First-principles data

Formula, Symmetry, Case, Functional, Remark, Result
addition reaction WOCl₄ + NH₃ → W(NH₂)(OH)Cl₄ in the gas phase, -, -, PBE0-D3(BJ)//ωB97X-D3(BJ), not checked against measurements, ΔH‡(298 K) relative to separated reactants on the singlet surface 112.3 kJ/mol
orthorhombic disilicon dinitride oxide, Cmc2₁, "nearest-neighbor F_O–V_Si pair, charge -2, spin 1/2, about C1 symmetry", PBEsol on HSE06 geometries, -, N↑ − N↓ summed over all F atoms 0.00 electrons; N↑ − N↓ summed over all N atoms 0.95 electrons; N↑ − N↓ summed over all O atoms 0.01 electrons; N↑ − N↓ summed over all Si atoms 0.04 electrons